Crystal & Symmetry & Method & Calculated band gap [eV] \\
\hline
Li3AgTe2 & I-42d & r²SCAN & 2.36 \\
NaVO4H2 & Fdd2 & an optimally tuned hybrid & 6.51 \\